Simulation summary

Hf3ZrS5Se3 (P3m1, No. 156) / r2SCAN / mean electron effective mass: 0.49 electron masses
Ca2ScBiO6 (Fm-3m, No. 225) / RS-DDH / calculated smallest direct gap: 4.627 eV